Calculated properties

formula & case & functional & remark & net charge on Si from ground-state IAO population analysis [e] \\
\hline
SiO$_2$/Si(111) & Si atom (bonded to 4 O at 1.60 to 1.63 Å; 6.0 Å into the amorphous SiO2 from the interface) in a stack & HSE & one small model of the interface & 1.82 \\
SiO$_2$/4H-SiC structure with polar interfaces & Si atom (bonded to 2 O at 1.61 to 1.68 Å and 1 C at 1.88 Å; 1.5 Å from the defect's centre; 1.1 Å into the amorphous SiO2 from the interface at the C face (000-1) of 4H-SiC) at an O vacancy (charge 0; 1.7 Å into the amorphous SiO2 from the interface at the C face (000-1) of 4H-SiC) in a stack & HSE & one small model of the interface & 1.24 \\
Al-doped HfO2/SiO2 on Si(001) & Si atom (bonded to 1 O at 1.65 Å and 2 Si at 2.34 Å; 0.0 Å from the defect's centre; 0.5 Å into the Si from the Si/SiO2 interface at the channel's lower face) at a Si dangling bond (backed by two Si and one O) (charge 0; spin moment 1 μB; 0.5 Å into the Si from the Si/SiO2 interface at the channel's lower face) in a stack & HSE & one small model of the interface & 0.53 \\